Computed values

crystal	symmetry	case	functional	surface energy σ [J/m²]
CaCoSi (100)	P4/nmm, tetragonal	9.7 Å film	r2SCAN+rVV10	1.56